r2SCAN-D4//rev-vdW-DF2 predicts that solid Hf(C6H7N2)2(NMe2)2 (C6H7N2 has SMILES CN=c1cccc[n-]1) (molecular crystal, space group Fdd2, 2 formula units per primitive cell, hypothetical packing copied from the Ti analogue) (remark: the same calculation in rev-vdW-DF2 missed its lab check on differences between like compounds) has a vibrationless sublimation energy Δ_subE at 0 K of 119.2 kJ mol⁻¹, a sublimation enthalpy at 298 K, estimated as the static lattice energy magnitude minus 2RT of 114.3 kJ mol⁻¹ and a D4 dispersion contribution to the static sublimation energy of 81.4 kJ mol⁻¹.

r2SCAN+rVV10//rev-vdW-DF2 gives the sublimation 1/2 Al2(C4H10NO)2(Me)4(s) → AlC6H16NO(g) (C4H10NO has SMILES CNCCC[O-]) (molecular solid, P21/c, 2 f.u. per primitive cell) (remark: the same calculation in rev-vdW-DF2 missed its lab check on differences between like compounds) a vibrationless sublimation energy Δ_subE at 0 K of 132.6 kJ mol⁻¹ and a sublimation enthalpy ΔH_sub at 298 K of 126.1 kJ mol⁻¹.

r2SCAN-D4//rev-vdW-DF2 predicts that solid Mo(C2HF2N)(CO)5 (C2HF2N has SMILES [C-]#[N+]C(F)F) (molecular crystal, SG P-1, 2 f.u./primitive cell, hypothetical packing modeled on the Cr analog) (remark: the same calculation in rev-vdW-DF2 missed its lab check on differences between like compounds) has a vibrationless sublimation energy Δ_subE at 0 K of 92.2 kJ mol⁻¹, a sublimation enthalpy ΔH_sub at 298 K of 86.4 kJ mol⁻¹ and a D4 dispersion contribution to the static sublimation energy of 49.3 kJ mol⁻¹.

rev-vdW-DF2 predicts that crystalline Hf(C5H5)3 (molecular solid, P63/m, 2 f.u. per primitive cell) (remark: this method missed its lab check on differences between like compounds; this functional's sublimation energies depend on the pseudopotentials) has a vibrationless sublimation energy Δ_subE at 0 K of 126.7 kJ mol⁻¹, a sublimation enthalpy at 298 K, estimated as the static lattice energy magnitude minus 2RT of 121.7 kJ mol⁻¹, a cohesive energy of the crystal relative to unrelaxed molecules of 127.7 kJ mol⁻¹ and an energy change on relaxing an isolated molecule from its crystal geometry of -1.0 kJ mol⁻¹.

PBE0-D4//rev-vdW-DF2 predicts that the sublimation Zr2(acac)2(OiPr)6(s) → Zr2(acac)2(OiPr)6(g) (molecular crystal, SG P-1, 1 f.u./primitive cell) (remark: the same calculation in rev-vdW-DF2 missed its lab check on differences between like compounds; the volume may be wrong, to judge by measurements) has a vibrationless sublimation energy Δ_subE at 0 K of 134.6 kJ mol⁻¹, a sublimation enthalpy ΔH_sub at 298 K of 132.9 kJ mol⁻¹ and a D4 dispersion contribution to the static sublimation energy of 168.6 kJ mol⁻¹.

r2SCAN-D4//rev-vdW-DF2 predicts that solid C9H21O3Sb (SMILES CC(C)[O][Sb]([O]C(C)C)[O]C(C)C) (molecular solid, SG Pbca, 8 f.u./cell) (remark: the same calculation in rev-vdW-DF2 missed its lab check on differences between like compounds) has a vibrationless sublimation energy Δ_subE at 0 K of 95.8 kJ mol⁻¹, a sublimation enthalpy at 298 K, estimated as the static lattice energy magnitude minus 2RT of 90.9 kJ mol⁻¹ and a D4 dispersion contribution to the static sublimation energy of 53.1 kJ mol⁻¹.

r2SCAN+rVV10//rev-vdW-DF2 predicts that solid C2H6Cl3NOSi (SMILES CN(C)O[Si](Cl)(Cl)Cl) (molecular solid, P21/c, 8 f.u. per primitive cell) (remark: the same calculation in rev-vdW-DF2 missed its lab check on differences between like compounds) has a vibrationless sublimation energy Δ_subE at 0 K of 67.7 kJ mol⁻¹ and a sublimation enthalpy at 298 K, estimated as the static lattice energy magnitude minus 2RT of 62.7 kJ mol⁻¹.

r2SCAN+rVV10//rev-vdW-DF2 predicts that the sublimation Rh2(C8H10F3N2)4(s) → Rh2(C8H10F3N2)4(g) (C8H10F3N2 has SMILES CC(C)(C)c1cc(C(F)(F)F)[n-]n1) (I41/a molecular crystal, primitive cell of 2 formula units, disorder represented by an ordered model) (remark: the same calculation in rev-vdW-DF2 missed its lab check on differences between like compounds) has a vibrationless sublimation energy Δ_subE at 0 K of 199.2 kJ mol⁻¹ and a sublimation enthalpy at 298 K, estimated as the static lattice energy magnitude minus 2RT of 194.2 kJ mol⁻¹.

rev-vdW-DF2 predicts that solid C14H42Si7 (SMILES C[Si](C)(C)[Si]1([Si](C)(C)C)[Si](C)(C)[Si](C)(C)[Si](C)(C)[Si]1(C)C) (molecular lattice, space group C2, primitive-cell Z = 2) (remark: this method missed its lab check on differences between like compounds; this functional's sublimation energies depend on the pseudopotentials) has a vibrationless sublimation energy Δ_subE at 0 K of 121.4 kJ mol⁻¹, a sublimation enthalpy at 298 K, estimated as the static lattice energy magnitude minus 2RT of 116.4 kJ mol⁻¹, a cohesive energy of the crystal relative to unrelaxed molecules of 126.9 kJ mol⁻¹ and an energy change on relaxing an isolated molecule from its crystal geometry of -5.5 kJ mol⁻¹.

PBE0-D4//rev-vdW-DF2 gives the sublimation 1/4 Cu4(C3H9O3P)4(O2CCF3)4(s) → CuC5F3H9O5P(g) (C3H9O3P has SMILES COP(OC)OC) (molecular crystal, space group P-1, 2 formula units per primitive cell, an ordered model of a disordered crystal) (remark: the same calculation in rev-vdW-DF2 missed its lab check on differences between like compounds) a vibrationless sublimation energy Δ_subE at 0 K of 140.0 kJ mol⁻¹ and a sublimation enthalpy ΔH_sub at 298 K of 135.4 kJ mol⁻¹.

rev-vdW-DF2 predicts that solid Ni(C6H14PSe2)2 (C6H14PSe2 has SMILES CC(C)P(=[Se])([Se-])C(C)C) (molecular solid, P21/c, 2 f.u. per primitive cell) (remark: this method missed its lab check on differences between like compounds; this functional's sublimation energies depend on the pseudopotentials) has a vibrationless sublimation energy Δ_subE at 0 K of 169.7 kJ mol⁻¹, a sublimation enthalpy ΔH_sub at 298 K of 166.7 kJ mol⁻¹, a cohesive energy of the crystal relative to unrelaxed molecules of 175.6 kJ mol⁻¹ and an energy change on relaxing an isolated molecule from its crystal geometry of -5.9 kJ mol⁻¹.

rev-vdW-DF2 predicts that solid CH3NOSi (SMILES O=C=N[SiH3]) (molecular crystal, space group Pnma, 4 formula units per primitive cell) (remark: this method missed its lab check on differences between like compounds; this functional's sublimation energies depend on the pseudopotentials) has a vibrationless sublimation energy Δ_subE at 0 K of 47.5 kJ mol⁻¹, a sublimation enthalpy ΔH_sub at 298 K of 41.5 kJ mol⁻¹, a cohesive energy of the crystal relative to unrelaxed molecules of 49.2 kJ mol⁻¹ and an energy change on relaxing an isolated molecule from its crystal geometry of -1.6 kJ mol⁻¹.

PBE0-D4//rev-vdW-DF2 gives the sublimation 1/2 Os2(C5HF6N2)2(CO)6(s) → OsC8F6HN2O3(g) (C5HF6N2 has SMILES FC(F)(F)c1cc(C(F)(F)F)[n-]n1) (molecular solid, P-421m, 2 f.u. per primitive cell) (remark: the same calculation in rev-vdW-DF2 missed its lab check on differences between like compounds) a vibrationless sublimation energy Δ_subE at 0 K of 315.1 kJ mol⁻¹ and a sublimation enthalpy ΔH_sub at 298 K of 306.2 kJ mol⁻¹.

r2SCAN-D4//rev-vdW-DF2 predicts that solid Gd(C12H22NO2)3 (C12H22NO2 has SMILES CCC(C=C([O-])C(C)(C)C)=NCCOC) (molecular crystal, SG P-1, 2 f.u./primitive cell, hypothetical packing modeled on the Nd analog) (remark: the same calculation in rev-vdW-DF2 missed its lab check on differences between like compounds) has a vibrationless sublimation energy Δ_subE at 0 K of 159.3 kJ mol⁻¹, a sublimation enthalpy at 298 K, estimated as the static lattice energy magnitude minus 2RT of 154.3 kJ mol⁻¹ and a D4 dispersion contribution to the static sublimation energy of 121.5 kJ mol⁻¹.

PBE0-D4//rev-vdW-DF2 gives the vaporization of solid Sn2F4 to Sn2F4(g) (molecules joined by long bonds, space group C2/c, 4 formula units per primitive cell) (remark: the same calculation in rev-vdW-DF2 missed its lab check on differences between like compounds) a vibrationless sublimation energy Δ_subE at 0 K of 188.9 kJ mol⁻¹, a sublimation enthalpy ΔH_sub at 298 K of 185.6 kJ mol⁻¹ and a D4 dispersion contribution to the static sublimation energy of 79.1 kJ mol⁻¹.

r2SCAN-D4//rev-vdW-DF2 predicts that solid Al(C4H11N)(Me)Cl2 (C4H11N has SMILES CC(C)(C)N) (molecular lattice, space group P212121, primitive-cell Z = 4) (remark: the same calculation in rev-vdW-DF2 missed its lab check on differences between like compounds) has a vibrationless sublimation energy Δ_subE at 0 K of 105.7 kJ mol⁻¹, a sublimation enthalpy ΔH_sub at 298 K of 100.7 kJ mol⁻¹ and a D4 dispersion contribution to the static sublimation energy of 43.5 kJ mol⁻¹.

rev-vdW-DF2 predicts that solid W(C4H6)3 (C4H6 has SMILES C=CC=C) (hypothetical molecular crystal built by substitution in the Mo analogue's structure, P63/m, 2 f.u. in the primitive cell, crystallographic disorder replaced by an ordered arrangement) (remark: this method missed its lab check on differences between like compounds; this functional's sublimation energies depend on the pseudopotentials) has a vibrationless sublimation energy Δ_subE at 0 K of 95.6 kJ mol⁻¹, a sublimation enthalpy ΔH_sub at 298 K of 90.8 kJ mol⁻¹, a cohesive energy of the crystal relative to unrelaxed molecules of 96.5 kJ mol⁻¹ and an energy change on relaxing an isolated molecule from its crystal geometry of -0.9 kJ mol⁻¹.

rev-vdW-DF2 predicts that solid Ga(C7H11N2)(Me)2 (C7H11N2 has SMILES CN(C)Cc1ccc[n-]1) (molecular crystal, space group P21/c, 4 formula units per primitive cell, hypothetical packing copied from the Al analogue) (remark: this method missed its lab check on differences between like compounds; this functional's sublimation energies depend on the pseudopotentials) has a vibrationless sublimation energy Δ_subE at 0 K of 94.9 kJ mol⁻¹, a sublimation enthalpy at 298 K, estimated as the static lattice energy magnitude minus 2RT of 89.9 kJ mol⁻¹, a cohesive energy of the crystal relative to unrelaxed molecules of 97.5 kJ mol⁻¹ and an energy change on relaxing an isolated molecule from its crystal geometry of -2.7 kJ mol⁻¹.

r2SCAN-D4//rev-vdW-DF2 gives solid Cu(C4H2Cl6N3)2 (C4H2Cl6N3 has SMILES N=C(N=C([NH-])C(Cl)(Cl)Cl)C(Cl)(Cl)Cl) (molecular crystal, SG P-1, 1 f.u./primitive cell) (remark: the same calculation in rev-vdW-DF2 missed its lab check on differences between like compounds) a vibrationless sublimation energy Δ_subE at 0 K of 158.0 kJ mol⁻¹, a sublimation enthalpy ΔH_sub at 298 K of 153.8 kJ mol⁻¹ and a D4 dispersion contribution to the static sublimation energy of 104.8 kJ mol⁻¹.

r2SCAN-D4//rev-vdW-DF2 gives the sublimation 1/2 Cu2(C5H10NSe2)4(s) → CuC10H20N2Se4(g) (C5H10NSe2 has SMILES CCN(CC)C(=[Se])[Se-]) (molecular solid, P21/c, 2 f.u. per primitive cell) (remark: the same calculation in rev-vdW-DF2 missed its lab check on differences between like compounds) a vibrationless sublimation energy Δ_subE at 0 K of 161.6 kJ mol⁻¹ and a sublimation enthalpy at 298 K, estimated as the static lattice energy magnitude minus 2RT of 156.7 kJ mol⁻¹.

PBE0-D4//rev-vdW-DF2 gives solid Cu4(C9H18N3)2(hmds)2 (C9H18N3 has SMILES CCN(CC)C(=[N-])N1CCCC1) (molecular crystal, space group P-1, 1 formula unit per primitive cell) (remark: the same calculation in rev-vdW-DF2 missed its lab check on differences between like compounds) a vibrationless sublimation energy Δ_subE at 0 K of 195.2 kJ mol⁻¹, a sublimation enthalpy at 298 K, estimated as the static lattice energy magnitude minus 2RT of 190.3 kJ mol⁻¹ and a D4 dispersion contribution to the static sublimation energy of 222.5 kJ mol⁻¹.

PBE0-D4//rev-vdW-DF2 gives solid Ga(CH2SiMe3)3 (CH2SiMe3 has SMILES C[Si](C)(C)[CH2-]) (molecular crystal, SG P-1, 2 f.u./primitive cell, hypothetical packing modeled on the In analog) (remark: the same calculation in rev-vdW-DF2 missed its lab check on differences between like compounds) a vibrationless sublimation energy Δ_subE at 0 K of 98.4 kJ mol⁻¹, a sublimation enthalpy at 298 K, estimated as the static lattice energy magnitude minus 2RT of 93.4 kJ mol⁻¹ and a D4 dispersion contribution to the static sublimation energy of 133.3 kJ mol⁻¹.

PBE0-D4//rev-vdW-DF2 predicts that solid Ti(C15H27Si)2 (C15H27Si has SMILES Cc1c(C)c([Si](C)(C)C(C)(C)C)[c-](C)c1C) (molecular crystal, space group P21/c, 2 formula units per primitive cell, an ordered model of a disordered crystal) (remark: the same calculation in rev-vdW-DF2 missed its lab check on differences between like compounds) has a vibrationless sublimation energy Δ_subE at 0 K of 133.1 kJ mol⁻¹, a sublimation enthalpy at 298 K, estimated as the static lattice energy magnitude minus 2RT of 128.2 kJ mol⁻¹ and a D4 dispersion contribution to the static sublimation energy of 155.0 kJ mol⁻¹.

PBE0-D4//rev-vdW-DF2 predicts that crystalline Mn(CO)5I (molecular crystal, space group Cmcm, 2 formula units per primitive cell) (remark: the same calculation in rev-vdW-DF2 missed its lab check on differences between like compounds) has a vibrationless sublimation energy Δ_subE at 0 K of 82.8 kJ mol⁻¹, a sublimation enthalpy ΔH_sub at 298 K of 78.1 kJ mol⁻¹ and a D4 dispersion contribution to the static sublimation energy of 83.6 kJ mol⁻¹.